Computed values

transition-state theory on rev-vdW-DF2//r2SCAN+rVV10 (no better than guessing on published processes) gives the initial uptake of dicarbonyl(methylcyclopentadienyl)(nitrosyl)molybdenum after the inhibitor bis(dimethylamino)dimethylsilane (100 Pa; a layer with a one-molecule gap in each cell wherever it stays) on bare W(110) versus amorphous Si3N4 with 4.3 NH2 and 4.3 NH per nm² (precursor at 10 Pa) (remark: this method missed its lab check on sticking probabilities; first steps on ideal surfaces, not a film's selectivity; one patch of a glass that a learned potential made; the slab has a lower form; this approach missed its lab check on selectivity; uptake on W(110) may be too high) a log10(R_W(110)/R_Si3N4) for uptake at 150 °C of 12.9, a log10(R_W(110)/R_Si3N4) for uptake at 250 °C of 11.5 and a log10(R_W(110)/R_Si3N4) for uptake at 350 °C of 10.5.